1. monolayer MoSSe (S side down) on NiAl(110): r2SCAN+rVV10 work of separation without relaxation 0.876 J/m2, vertical separation d$_z$ at the interface 2.333 Å, work function Φ of the contact 4.873 eV, vacuum level shift on adding the 2D layer -0.655 eV
2. monolayer PbI2 on PtTe: r2SCAN+rVV10 work of separation without relaxation 0.215 J/m2, vertical separation d$_z$ at the interface 3.643 Å, work function Φ of the contact 4.788 eV, vacuum level shift on adding the 2D layer -0.076 eV